amorphous In-Ga-Zn-O (In:Ga:Zn = 1:1:2), In atom (neighbours O at 2.09, 2.09, 2.28 and 2.34 Å; nearest metal Zn at 3.00 Å; 1.6 Å from the defect) with the most spin in its sphere at an O vacancy with one H 4.7 Å away (charge 0; as H on metal; the missing O was bonded to 1 In and 2 Zn; the metals nearest to the vacant site are In at 1.6 Å, Zn at 2.2 Å, Zn at 2.4 Å, Zn at 3.1 Å and Ga at 3.4 Å) by LAK on r2SCAN geometries (remark: a learned potential made the glass; it may ionize in a larger cell; this form is never the stable one in HSE06) -> s-like net spin within the atom's PAW radius 0.114 electrons, on-site p spin magnetisation within the PAW radius 0.074 electrons, d contribution to the atomic spin moment inside the PAW sphere 0.006 electrons
α-cristobalite SiO2(101) slab terminated by 4.9 single Si–OH groups per nm² of surface, etch step (*O)2SiF2 + HCl(g) + NH3(g) → (*O)SiClF2 + *OH + NH3(g) (HCl breaking the Si-O back bond, with NH3 as the proton's relay; once the site has reacted with 1 HF), A_cell = 1.63 nm² by transition-state theory on HSE06-D3(BJ)//r2SCAN+rVV10 with a ωB97M-V cluster correction (remark: r2SCAN+rVV10 missed its lab check on barriers; a higher saddle may lie on the way; a proton is already shared or passed in the adsorbed state; the products lie above the transition state; the saddle covers only a later part of the step) -> log10 of the rate constant in s⁻¹ for passage from the adsorbed state through the TS at 25 °C -10.5, log10 of the rate constant in s⁻¹ for passage from the adsorbed state through the TS at 250 °C -0.6, log10 of the rate constant in s⁻¹ for passage from the adsorbed state through the TS at 600 °C 4.7